PBE gives SnSi3C2Ge2 (Pmm2) (+0.75% [010] uniaxial strain) an atomic volume of 17.2 A^3/atom. PET-OMat-S (machine-learned potential) predicts that BeZnSe2 (P3m1) (+3% shear strain between [1-100] and [0001]) has a lowest q = 0 optical phonon frequency ν_opt (minus sign if imaginary) of 72.98 cm⁻¹. PBE gives CaCuSe2 (P4/mmm) a lowest q = 0 optical phonon frequency ν_opt (minus sign if imaginary) of -36.99 cm⁻¹. PBEsol gives Ga2PAs (Pmn21) (+1% biaxial strain in the (001) plane) a lattice parameter a of 3.964 angstrom, a unit cell dimension b of 7.931 angstrom, a unit cell dimension c of 5.483 angstrom, a mass per unit volume of 4.726 g/cm3, a mean nearest-neighbour distance of 2.383 angstrom and a minimum distance from As to its nearest neighbors of 2.439 angstrom. GFN1-xTB (tight binding) predicts that TaNb3S8 (P2/m) (-0.75% biaxial strain in the (001) plane) (remark: doubtful: this method may have relaxed the cell to another structure than the given one) has an atomic volume of 16.2 A^3/atom. MACE-MPA-0 (machine-learned potential) gives In4AlP2Sb3 (Imm2) an E_form of -0.16 eV atom⁻¹. PBE predicts that PtCuAl (Imma) has an electronic DOS in a window of about ±0.2 eV centered on the Fermi energy of 0.359 states/eV per atom. MACE-MPA-0 (machine-learned potential) gives CdSn2O5 (Cmcm) an E_form of -1.62 eV atom⁻¹.